Computed values

C [Fd-3m], Mg on C's site next to Si on C's site, charge +1, spin 1/2, about Cs symmetry, nucleus: C with 3 C at 1.47 to 1.62 Å and 1 Mg at 1.85 Å, with the most spin by DD-PBE0 on HSE06 geometries (remark: probably depends on the cell's size) → ¹³C isotropic hyperfine parameter a_iso 42.0 MHz, b(¹³C) (where A∥ = a + 2b) 28.5 MHz, Voronoi spin population of the atom 0.235 electrons
Au(111) (clean surface), ordered monolayer of the sulfonic acid C8H18O3S (R-SO3H → RSO3* + ½ H2, R = octyl), 3.43 molecules per nm², 1 per cell by r²SCAN+rVV10 on rev-vdW-DF2 geometries (remark: not checked against measurements; without the herringbone reconstruction) → grafting energy per molecule from the vapour onto the ungrafted surface (favourable when negative) -0.77 eV, work function of the unfunctionalized surface 5.26 eV
amorphous In-Zn oxide (In:Zn = 5:1), H atom (neighbours In at 1.86 Å (which has 4 O), In at 2.04 Å (5 O); nearest O at 2.61 and 2.65 Å) at an O vacancy holding two H (charge +2; as one H on metal and a hydroxyl; the missing O was bonded to 3 In; nearest metals In at 2.0 Å, In at 2.1 Å, In at 2.3 Å, Zn at 3.4 Å and In at 3.6 Å) by LAK on r²SCAN geometries (remark: such values missed their lab check, which had only other elements; a learned potential made the glass) → C_Q (e²qQ/h) of ²H 0.064 MHz, EFG asymmetry parameter η 0.11
reaction Rh(hfac)(CO)2* → Rh(CO)2* + hfac* on Rh(211) precovered with 11.2 B per nm², 1.78 nm² cell, hfac: hexafluoroacetylacetonate by rev-vdW-DF2 (remark: this method missed its lab check on clean surfaces' barriers; the surface itself rearranges; DFT didn't follow the whole path; it binds differently on the clean surface; the clean surface's value is doubtful) → ETS(covered) − ETS(clean), both relative to the gas phase 0.87 eV